Calculated properties

When hafnium tantalum platinum sulfide (HfTa2Pt2S10) in C2/m (+4.5% biaxial strain in the (001) plane) is calculated with r²SCAN+D3(BJ), the lattice constant a is 13.63 Å, the lattice constant b is 3.636 Å, the lattice constant c is 12.67 Å, the density is 6.647 g/cm³, the mean distance to the nearest neighbour is 2.416 Å and the shortest distance from Pt to its first shell of neighbours is 2.370 Å.

We ran mBEEF on Mg3HgTeSe3 in Imm2 and found that its formation energy is -1.0 eV per atom.

When molybdenum tin selenide (Mo15Sn2Se19) in R-3c (-3% biaxial strain in the (0001) plane) is calculated with r²SCAN+rVV10, the volume is 21 Å³ per atom.

When indium aluminum antimonide (In2AlSb3) in Imm2 is calculated with PET-OMat-S+D3(BJ) (machine-learned potential), the lowest optical phonon at the zone centre (negative if imaginary) is 38.89 cm⁻¹.

We ran DFT-PBEsol on the Zr-Co-Pd-Al compound Zr3Co2PdAl3 in P-62m and found that its volume is 16 Å³ per atom.

We ran MACE-MPA-0 (machine-learned potential) on tantalum titanium oxide (TaTi3O8) in R-3 and found that its lowest optical phonon at the zone centre (negative if imaginary) is -153.2 cm⁻¹.

When TiVAs in P-62m is calculated with MS-B86bl, the net magnetic moment is 0.4 μB per atom.

We ran DFT (r2SCAN) on CoAgRu6 in P2/m and found that its density is 11.64 g/cm³, its mean distance to the nearest neighbour is 2.632 Å, its lattice constant a is 4.662 Å, its lattice constant b is 2.683 Å, its lattice constant c is 8.958 Å and its β of the conventional cell is 100.2 °.

When the Ta-Nb-Mn-In compound Ta5Nb3Mn4In4 in I4mm (at 7.5 GPa) is calculated with DFT (r2SCAN), the density of states within about 0.4 eV of the Fermi level is 0.619 states/eV per atom.

When the Au-Cu compound AuCu4 in I4/mmm is calculated with DFT-PBEsol (remark: doubtful), the lattice constant c is 17.27 Å.

When Cs3PSeS2 in Cc is calculated with DFT (r2SCAN), the density is 3.793 g/cm³, the mean distance to the nearest neighbour is 2.734 Å, the lattice constant a is 11.32 Å, the lattice constant b is 11.08 Å, the lattice constant c is 8.003 Å and the β of the conventional cell is 92.85 °.

We ran TASK on AsSeF in P63mc and found that its hole mass (harmonic mean over directions) is 1.153 m_e.

We ran DFT-PBEsol on Ti4MoPt3 in P4/mmm (on the lattice of Ti4MoCo3) and found that its density of states within about 0.2 eV of the Fermi level is 1.048 states/eV per atom.

We ran DFT (r2SCAN) on HoSb2O4Cl in P4/mmm and found that its volume is 16 Å³ per atom.

We ran rev-vdW-DF2 on Ni10SnSiSe4 in Cmmm and found that its volume is 15 Å³ per atom.

When the Ti-Rh-Al compound TiRh2Al5 in Cm is calculated with optB88-vdW, the density of states within about 0.2 eV of the Fermi level is 0.526 states/eV per atom.